{"compound": "Na2CdTiO4", "space_group": "I-4", "method": "DFT (PBEsol)", "calculated electronic band gap [eV]": 2.77}
{"compound": "ZnTe", "space_group": "P6422, no. 181", "method": "WC", "calculated electronic band gap [eV]": 0.46, "measured": "ZnTe (phase not stated): band gap 2.26 eV (300 K, direct; zincblende and wurtzite not distinguished)"}
{"compound": "FrGe2F5", "space_group": "I4/mmm, no. 139", "method": "DD-r2SCANH", "calculated electronic band gap [eV]": 5.17}
{"compound": "HfSSe", "space_group": "P3m1, no. 156", "system": "(0001) in-plane biaxial strain of -4.5%, no out-of-plane cell relaxation", "method": "GW (G₀W₀@r2SCAN)", "calculated electronic band gap [eV]": 0.77}
{"compound": "GeSiC", "space_group": "P3m1", "system": "at 3 GPa", "method": "HSE06 hybrid DFT", "calculated electronic band gap [eV]": 0.00}
{"compound": "NaCl-type BaO", "method": "DD-PBE0", "calculated electronic band gap [eV]": 3.94, "measured": "band gap 4.0 eV (rocksalt)"}
{"compound": "AgCuAl2", "space_group": "P63mc, no. 186", "method": "r2SCAN meta-GGA", "calculated electronic band gap [eV]": 0.00}
{"compound": "Ba3Hf2PbO9", "space_group": "P-3m1, no. 164", "method": "TM", "calculated electronic band gap [eV]": 3.24}
{"compound": "GaAl3N3P", "space_group": "Amm2", "system": "at 10 GPa", "method": "HSE06 hybrid DFT", "calculated electronic band gap [eV]": 0.34}
{"compound": "RbCaSbI6", "space_group": "P312, no. 149", "method": "DD-r2SCANH", "calculated electronic band gap [eV]": 4.15}
{"compound": "AlPO4", "space_group": "P21, no. 4", "method": "HISS+SOC", "calculated electronic band gap [eV]": 8.31, "measured": "AlPO4 (phase not stated): optical gap 8.1 eV"}
{"compound": "Sn2GeSi", "space_group": "P-4m2, no. 115", "system": "(001) in-plane biaxial strain of -1.5%, no out-of-plane cell relaxation", "method": "evGW@r2SCAN", "calculated electronic band gap [eV]": 0.58}
{"compound": "Au2AlBSe4", "space_group": "I-4", "method": "DFT (PBEsol)", "calculated electronic band gap [eV]": 0.26}
{"compound": "BaCa3Se4", "space_group": "P63/mmc, no. 194", "method": "r2SCAN+D4", "calculated electronic band gap [eV]": 2.27}
{"compound": "MgZnO2", "space_group": "Cmmm", "system": "at 1.5 GPa", "method": "HSE06 hybrid DFT", "calculated electronic band gap [eV]": 3.80, "measured": "Mg0.5Zn0.5O (alloy): band gap 4.5 eV (film)"}
{"compound": "HgCu2SiS2Se2", "space_group": "Fmm2", "method": "B3PW91", "calculated electronic band gap [eV]": 1.62}